First-principles data

Crystal & Symmetry & Case & Theory & Remark & Result \\
\hline
Al$_{3}$InAs$_{4}$ & P-43m, No. 215 & Ir$_{In}$ defect, an ordered alloy, in the growth that favours it most, with chemical potentials relative to the elements of -1.11 eV for Ir and -0.49 eV for In & r²SCAN with HSE06 band edges & an unsure finite-size correction; not checked against measurements & formation energy (charge -4, Fermi level at VBM) 11.56 eV \\
Al$_{7}$GaN$_{8}$ & Cm, No. 8 & Pd$_{i}$ defect, an ordered alloy, with the pure elements as reservoirs & hybrid DFT (HSE06) & a lower state may be missing; a hybrid suits this metal reservoir poorly; not checked against measurements & formation energy (charge +3, Fermi level at VBM) 3.11 eV; formation energy (charge +2, Fermi level at VBM) 3.36 eV; formation energy (charge +1, Fermi level at VBM) 4.71 eV; formation energy (charge -1, Fermi level at VBM) 11.32 eV; formation energy (charge -2, Fermi level at VBM) 16.13 eV \\